Simulation summary

Q: What does DFT-PBEsol give for the band of the Si-N stretch of NH2 bonded to Si (mixed with the rock of CH3 bonded to Si; one mode per cell) at the reacting site after the step N-H* + SiMe3Cl → N-SiMe3* + HCl on β-Si3N4(0001) functionalized with NH2 at 6.0/nm² and NH at 6.0/nm² (in-plane cell area of 1.5 nm²) (remark: not checked against measurements; the product may have lower forms; rough, from few k-points)?
A: The infrared intensity (per cell, summed over both in-plane directions) is 170 km/mol.

Task: estimate the HSE06-D3(BJ) result for the band of the antisymmetric Si-C stretch of CH3 bonded to Si (mixed with the rock of CH3 bonded to Si; one mode per cell) at the reacting site after the step O-H* + SiMe3(NMe2) → O-SiMe3* + HNMe2 on α-quartz SiO2(10-10) with 7.6 vicinal silanols per nm² (1.3 nm² cell) (remark: not checked against measurements; the product may have lower forms; less sure, as it couples to atoms that were held).
Answer: infrared intensity (per cell, field normal to the surface) 0.1 km/mol

Task: estimate the DFT-PBEsol result for the band of the O-H stretch of hydrogen-bonded OH bonded to two Zn (one mode per cell) at the reacting site after the step O-HfCl3* + H2O → O-HfCl2(OH)* + HCl (earlier: HfCl4 binds at O-H and loses Cl as HCl) on OH-terminated amorphous InGaZnO4 (6.9 OH nm⁻²) (in-plane cell area of 1.2 nm²) (remark: not checked against measurements; one small patch, and a learned potential made the glass; other bonds also changed, which the equation doesn't show; the product may have lower forms; rough, from few k-points).
Answer: infrared intensity (per cell, summed over both in-plane directions) 1200 km/mol

Q: What does rev-vdW-DF2 give for the band of the Si-H stretch of SiH bonded to three Si (one mode per cell) at the reacting site before the step Si-H* + B2H6 → Si-B2H5* + H2 on Si(100)-(2×1), with one H on each dimer atom (1.2 nm² cell) (remark: not checked against measurements)?
A: The infrared intensity (per cell, field normal to the surface) is 17 km/mol.